Simulation summary

orthorhombic Sc4SbS2 (Cmcm) | r2SCAN | EFG tensor eigenvalue Vzz for Sb: -11.5 ×10²¹ V/m² | asymmetry parameter of the electric field gradient at Sb: 0.76 | magnitude of CQ(Sb): 151 MHz | highest zero-field quadrupole resonance frequency of the Sb nuclei: 41.5 MHz | EFG tensor eigenvalue Vzz for S: -1.67 ×10²¹ V/m² | asymmetry parameter of the electric field gradient at S: 0.95
orthorhombic TiCo5 (Cmmm) | r2SCAN | EFG tensor eigenvalue Vzz for Ti: 0.47 ×10²¹ V/m² | asymmetry parameter of the electric field gradient at Ti: 0.89 | magnitude of CQ(Ti): 2.81 MHz | highest zero-field quadrupole resonance frequency of the Ti nuclei: 0.552 MHz